Calculated properties

r2SCAN run on CaMg2Al2N4 (calcium magnesium aluminum nitride) (Cm) finished: stiffness matrix element C46 = 6.5 GPa
r2SCAN run on Sc2MgPd2 (P4/mbm) finished: stiffness matrix element C11 = 106 GPa, stiffness matrix element C12 = 101 GPa, stiffness matrix element C13 = 80.7 GPa, stiffness matrix element C33 = 118 GPa, stiffness matrix element C44 = 35.9 GPa, stiffness matrix element C66 = 31.9 GPa
r2SCAN run on Ag2AsS2 (C2/m) finished: stiffness matrix element C44 = 8.3 GPa, stiffness matrix element C55 = 7.8 GPa, stiffness matrix element C66 = 6.1 GPa, stiffness matrix element C15 = -1.0 GPa, stiffness matrix element C25 = 1.4 GPa, stiffness matrix element C35 = 7.5 GPa
r2SCAN+rVV10 run on CaSn2F6 (calcium tin fluoride) (P-1) finished: stiffness matrix element C45 = -2.4 GPa, stiffness matrix element C46 = -3.3 GPa, stiffness matrix element C56 = -0.3 GPa
r2SCAN run on intermetallic Sr3Pd2Zn4 (C2/m) finished: stiffness matrix element C44 = 18.6 GPa, stiffness matrix element C55 = 17.5 GPa, stiffness matrix element C66 = 18.5 GPa, stiffness matrix element C15 = -7.5 GPa, stiffness matrix element C25 = -9.1 GPa, stiffness matrix element C35 = -7.8 GPa
r2SCAN run on monoclinic LiBO2 finished: stiffness matrix element C44 = 26.0 GPa, stiffness matrix element C55 = 20.4 GPa, stiffness matrix element C66 = 110 GPa, stiffness matrix element C15 = 21.3 GPa, stiffness matrix element C25 = 5.2 GPa, stiffness matrix element C35 = -8.0 GPa
r2SCAN run on Sr6TiRu2O12 (strontium titanium ruthenium oxide) (C2/m) finished: stiffness matrix element C11 = 244 GPa, stiffness matrix element C12 = 112 GPa, stiffness matrix element C13 = 79.0 GPa, stiffness matrix element C22 = 244 GPa, stiffness matrix element C23 = 79.1 GPa, stiffness matrix element C33 = 254 GPa
r2SCAN run on intermetallic Ti5Cr (Cmmm) finished: stiffness matrix element C44 = 49.1 GPa, stiffness matrix element C55 = 48.7 GPa, stiffness matrix element C66 = 24.2 GPa
r2SCAN+rVV10 run on Zn(NH3)2Se4 (P21) finished: stiffness matrix element C11 = 30.8 GPa, stiffness matrix element C12 = 11.9 GPa, stiffness matrix element C13 = 10.9 GPa, stiffness matrix element C22 = 35.8 GPa, stiffness matrix element C23 = 11.4 GPa, stiffness matrix element C33 = 35.8 GPa
r2SCAN run on intermetallic BaSr2Ag2 (P4/mbm) finished: stiffness matrix element C11 = 36.9 GPa, stiffness matrix element C12 = 17.5 GPa, stiffness matrix element C13 = 16.1 GPa, stiffness matrix element C33 = 32.0 GPa, stiffness matrix element C44 = 13.1 GPa, stiffness matrix element C66 = 11.4 GPa
r2SCAN run on intermetallic FeRh4Ga3 (P4/mmm) finished: stiffness matrix element C11 = 343 GPa, stiffness matrix element C12 = 137 GPa, stiffness matrix element C13 = 167 GPa, stiffness matrix element C33 = 315 GPa, stiffness matrix element C44 = 103 GPa, stiffness matrix element C66 = 72.5 GPa
r2SCAN+rVV10 run on intermetallic LaMgInBi3 (P2_1/m) finished: stiffness matrix element C44 = 20.6 GPa, stiffness matrix element C55 = 15.8 GPa, stiffness matrix element C66 = 22.0 GPa, stiffness matrix element C15 = 3.7 GPa, stiffness matrix element C25 = -5.4 GPa, stiffness matrix element C35 = 0.5 GPa
r2SCAN run on La2TaPt3Si4 (lanthanum tantalum platinum silicide) (P-4m2) finished: stiffness matrix element C11 = 244 GPa, stiffness matrix element C12 = 93.9 GPa, stiffness matrix element C13 = 108 GPa, stiffness matrix element C33 = 224 GPa, stiffness matrix element C44 = 66.7 GPa, stiffness matrix element C66 = 45.5 GPa
r2SCAN run on Cu2ZnTiS4 (copper zinc titanium sulfide) (I-42m) finished: stiffness matrix element C11 = 107 GPa, stiffness matrix element C12 = 77.8 GPa, stiffness matrix element C13 = 71.7 GPa, stiffness matrix element C33 = 103 GPa, stiffness matrix element C44 = 29.3 GPa, stiffness matrix element C66 = 35.0 GPa
r2SCAN run on Ru2SnGe (P4/mmm) finished: stiffness matrix element C11 = 369 GPa, stiffness matrix element C12 = 106 GPa, stiffness matrix element C13 = 155 GPa, stiffness matrix element C33 = 320 GPa, stiffness matrix element C44 = 29.5 GPa, stiffness matrix element C66 = 42.7 GPa
r2SCAN run on Ni6ZnAl5 (Cmmm) finished: stiffness matrix element C44 = 132 GPa, stiffness matrix element C55 = 133 GPa, stiffness matrix element C66 = 30.8 GPa
r2SCAN run on Ba4B2ON4 (Cmce) finished: stiffness matrix element C44 = 38.3 GPa, stiffness matrix element C55 = 11.6 GPa, stiffness matrix element C66 = 6.7 GPa
r2SCAN+U run on Ag2Mn3(P2O7)2 (P-1) finished: stiffness matrix element C11 = 147 GPa, stiffness matrix element C12 = 80.3 GPa, stiffness matrix element C13 = 76.6 GPa, stiffness matrix element C22 = 167 GPa, stiffness matrix element C23 = 75.0 GPa, stiffness matrix element C33 = 134 GPa
r2SCAN run on BaRhP (barium rhodium phosphide) (Cmce) finished: stiffness matrix element C11 = 87.4 GPa, stiffness matrix element C12 = 34.6 GPa, stiffness matrix element C13 = 34.6 GPa, stiffness matrix element C22 = 184 GPa, stiffness matrix element C23 = 94.1 GPa, stiffness matrix element C33 = 182 GPa
r2SCAN run on KCu4S3 (potassium copper sulfide) (P4/mmm) finished: stiffness matrix element C11 = 98.9 GPa, stiffness matrix element C12 = 21.5 GPa, stiffness matrix element C13 = 40.7 GPa, stiffness matrix element C33 = 69.5 GPa, stiffness matrix element C44 = 19.3 GPa, stiffness matrix element C66 = 18.6 GPa
r2SCAN+rVV10 run on Sr4AlSb4 (strontium aluminum antimonide) (P4_2/nmc) finished: stiffness matrix element C11 = 58.7 GPa, stiffness matrix element C12 = 37.6 GPa, stiffness matrix element C13 = 19.9 GPa, stiffness matrix element C33 = 69.1 GPa, stiffness matrix element C44 = 13.4 GPa, stiffness matrix element C66 = 30.6 GPa
r2SCAN run on Ca2RhIr3Si4 (calcium rhodium iridium silicide) (P-4m2) finished: stiffness matrix element C11 = 215 GPa, stiffness matrix element C12 = 137 GPa, stiffness matrix element C13 = 131 GPa, stiffness matrix element C33 = 213 GPa, stiffness matrix element C44 = 52.9 GPa, stiffness matrix element C66 = 72.9 GPa
r2SCAN+rVV10 run on Ag2Ga2Te3Se (C2) finished: stiffness matrix element C46 = -1.4 GPa
r2SCAN+rVV10 run on Sc2Te3 (scandium telluride) (P-1) finished: stiffness matrix element C11 = 79.9 GPa, stiffness matrix element C12 = 22.8 GPa, stiffness matrix element C13 = 25.3 GPa, stiffness matrix element C22 = 80.0 GPa, stiffness matrix element C23 = 25.4 GPa, stiffness matrix element C33 = 73.7 GPa